First-principles data

compound; symmetry; case; functional; remark; result
orthorhombic ordered Au3Sn0.5Ge0.5; Pmm2, No. 25; biaxial ε∥ = -1.6%, (001) plane; PBEsol; -; "DOS within ~0.2 eV of EF 0.293 states/eV per atom; average in-plane normal stress (+ tensile, − compressive) -1.538 GPa"
Ag6InSi; P4/mmm; -; PBE; -; DOS within ~0.2 eV of EF 0.286 states/eV per atom
CuAl4; Ccce; -; r2SCAN; -; DOS within ~0.2 eV of EF 0.301 states/eV per atom
rhombohedral TiSSe; R3m, No. 160; -; LDA; doubtful; DOS within ~0.2 eV of EF 0.314 states/eV per atom
orthorhombic ordered Ta0.25Nb0.75As0.5P0.5; Pmm2, No. 25; -; r2SCAN; -; DOS within ~0.2 eV of EF 0.152 states/eV per atom
tetragonal Sr2TaSnO6; P4/mmm, No. 123; at 3 gigapascals; PBE; doubtful; DOS within ~0.2 eV of EF 0.151 states/eV per atom
rhombohedral ordered W0.75Mo0.25; R-3m, No. 166; biaxial ε∥ = +1%, (0001) plane; r2SCAN; -; "DOS within ~0.2 eV of EF 0.438 states/eV per atom; mean magnitude of the group velocity on the Fermi surface 8.016 10⁵ m/s; total energy per atom referenced to zero strain 5.208 meV atom⁻¹; average in-plane normal stress (+ tensile, − compressive) 5.285 GPa"
tetragonal GdRuNiSi2; I-4m2, No. 119; +0.75% strain applied along the [001] axis; r2SCAN; -; "DOS within ~0.2 eV of EF 0.434 states/eV per atom; near-EF spin polarization 4.91 %; largest on-site spin moment 6.836 Bohr magnetons"
orthorhombic ZnB4Ge; Pmmm, No. 47; -; LDA; -; DOS within ~0.2 eV of EF 0.205 states/eV per atom
orthorhombic ordered W0.25Mo0.75; Cmmm, No. 65; -3% strain applied along the [010] axis; r2SCAN; -; "DOS within ~0.2 eV of EF 0.555 states/eV per atom; σ_uniaxial (tensile > 0) -9.192 GPa"
orthorhombic CoNiSn2; Pmm2, No. 25; -; PBE; -; "DOS within ~0.2 eV of EF 0.571 states/eV per atom; mean magnitude of the group velocity on the Fermi surface 3.027 10⁵ m/s; near-EF spin polarization -51.98 %; largest on-site spin moment 0.525 Bohr magnetons"
ZrRuC; P-62m; -2.4% biaxial strain in the (11-20) plane; BLYP; -; "DOS within ~0.2 eV of EF 0.531 states/eV per atom; total energy per atom referenced to zero strain 18.38 meV atom⁻¹; average in-plane normal stress (+ tensile, − compressive) -9.002 GPa"